Calculated properties

Formula & Symmetry & Case & Method & Remark & Isotropic hyperfine constant a(²⁹Si) [MHz] & ²⁹Si dipolar hyperfine coupling T (A∥ = a_iso + 2T) [MHz] \\
\hline
4H-SiC & P63mc & As on Si's site next to B on C's site, 4H polytype, charge +1, spin 1/2, on the quasi-cubic site of C and the quasi-cubic site of Si, about C1 symmetry, nucleus: Si with 3 C at 1.87 to 1.91 Å and 1 B at 1.98 Å, 1.98 Å from the atom with the most spin & r2SCAN on HSE06 geometries & probably depends on the cell's size; the isotropic part lacks core polarization & 2.86 & -9.57 \\